DFT results

1. Mg₂SnGeAs₂P₂ [C2]: DFT-LDA harmonic average of the effective mass of holes over crystal directions 0.209 m₀
2. Ba₃Mg₃AsP₂H₃ [R3]: r2SCAN meta-GGA harmonic average of the effective mass of holes over crystal directions 0.636 m₀
3. B₆P [R3̄m], at 10 GPa: DFT-LDA harmonic average of the effective mass of holes over crystal directions 0.764 m₀
4. Fr₂NaBiH₂F₄ [I4/mmm]: DFT (PBEsol) harmonic average of the effective mass of holes over crystal directions 1.187 m₀, Voigt–Reuss–Hill shear modulus 15.92 GPa, Hill-averaged Young's modulus 40.21 GPa, elastic constant C11 55.09 GPa, elastic constant C12 19.68 GPa
5. Tl2LiAgThO4 [Cm]: mTASK (remark: doubtful) harmonic average of the effective mass of holes over crystal directions 2.026 m₀
6. Be₂Cd₂ZnHgS₆ [Cm]: r2SCAN meta-GGA harmonic average of the effective mass of holes over crystal directions 0.478 m₀, maximum phonon frequency at Γ (simulation cell) 604.4 cm-1, mixing energy relative to BeCdHgS₃ and BeCdZnS₃ in the P3m1 structure -0.020 meV/atom
7. RbScC₂O₆ [R3̄]: r2SCAN meta-GGA (remark: doubtful) harmonic average of the effective mass of holes over crystal directions 3.508 m₀
8. Ca₄TeSe₃ [R3̄m]: DFT-LDA harmonic average of the effective mass of holes over crystal directions 0.403 m₀
9. CaBiS₂Cl [C2/m]: r2SCAN meta-GGA harmonic average of the effective mass of holes over crystal directions 1.842 m₀
10. RbLaO₂ [R3̄m], on the lattice of KLaO2: DFT (PBEsol) harmonic average of the effective mass of holes over crystal directions 1.095 m₀
11. Al2CS [P-4m2]: v2-sregTM harmonic average of the effective mass of holes over crystal directions 0.490 m₀
12. RbCdClBr₂ [P2₁/m]: LAK (remark: doubtful) harmonic average of the effective mass of holes over crystal directions 3.374 m₀
13. Cs₅HBr₂F₂ [C2/m]: r2SCAN meta-GGA (remark: doubtful) harmonic average of the effective mass of holes over crystal directions 6.694 m₀
14. In4AlP4As [I-4m2]: r2SCAN meta-GGA harmonic average of the effective mass of holes over crystal directions 0.199 m₀
15. Cs₃RbAu₂AsP [Pm]: DFT (PBEsol) harmonic average of the effective mass of holes over crystal directions 0.950 m₀, Voigt–Reuss–Hill shear modulus 6.68 GPa, Hill-averaged Young's modulus 17.90 GPa, isotropic Poisson ratio (VRH) 0.340, polycrystalline longitudinal sound velocity 2.126 km/s
16. NaScTi₂O₆ [R3]: PBEsol+U (remark: doubtful) harmonic average of the effective mass of holes over crystal directions 2.545 m₀